Simulation summary

Task: estimate the HSE06 result for Mn2CoZn (P4mm, no. 99) (under an applied pressure of 10 GPa) (remark: doubtful).
Answer: wavenumber of the lowest-lying optical phonon at the Brillouin zone centre (negative if imaginary) 168.8 1/cm

Task: estimate the AM05 result for Rh2ZnIn (P4/mmm, no. 123).
Answer: density of states N(E) averaged over approximately EF ± 0.2 eV 0.327 states/eV per atom and mean magnitude of the group velocity on the Fermi surface 5.996 10⁵ m/s

Task: estimate the PBEsol result for RhPt (P4/mmm).
Answer: density of states N(E) averaged over approximately EF ± 0.2 eV 1.732 states/eV per atom and mean magnitude of the group velocity on the Fermi surface 3.973 10⁵ m/s

Q: What does PET-OMAD-S (machine-learned potential) give for LuScTa2O8 (P2)?
A: The polycrystalline shear wave velocity is 2.568 km s⁻¹ and the Debye temperature from elastic constants is 374.2 K.